Calculated properties

According to r²SCAN, tetragonal CdMgSe2 [P-4m2] (temperature: 300) has a max. principal κ_L (300 K, BTE, r2SCAN) of 8.05 W/(m K), a lattice contribution to the thermal conductivity at room temperature (directional average, single isotope per element, r2SCAN + BTE) of 7.86 W/(m K), a four-phonon scattering fraction for heat-carrying modes at room temperature from the Boltzmann transport equation with r2SCAN of 20.0 %, a mean free path above which phonons carry half of the heat at room temperature (Boltzmann transport, r²SCAN) of 87.1 nm, a phononic thermal conductivity κ_ph parallel to the crystallographic a axis at room temperature from the BTE at the r2SCAN level of 8.05 W/(m K) and a κ_lat,b (300 K, BTE, r2SCAN) of 8.05 W/(m K).
At the r2SCAN+rVV10 level, NaCl-type NPa shows a width of the hyperbolic energy window of 0.00 eV, a metric chroma (C*) of 28, a L* colour parameter of 75.6, a red–green coordinate a* of 3, a b* color value (+ yellow, − blue) of 28 and a smallest principal value of ħω_p of 4.72 eV.
At the Boltzmann equation in the hybrid HSE06, with Al's mass set to 114.8 level, tetragonal Al2O6W [P4_2/mnm] (temperature: 300, grain: 20, mass of: Al, mass: 114.8) shows a relative coherence contribution to the lattice thermal conductivity at room temperature (BTE, HSE06, mass of one element modified) of 5.04 %, a four-phonon scattering fraction for heat-carrying phonons at room temperature (BTE, HSE06, one element's mass changed) of 4.5 %, a phonon mean free path at 50% cumulative lattice thermal conductivity at room temperature (BTE, HSE06, one element's mass changed) of 33.5 nm, a HSE06 phonon BTE thermal conductivity in the a direction at room temperature with a modified mass for one atomic species of 12.92 W/(m K), a BTE-calculated LTC along the b axis at room temperature using the HSE06 hybrid functional with one element assigned a different mass of 12.92 W/(m K) and a c-axis κ_L at room temperature (HSE06, phonon BTE, one element's mass modified) of 12.10 W/(m K).
At the r²SCAN level, orthorhombic Ni2Si [Pnma] shows a magnetic moment of 0.0 μB/atom.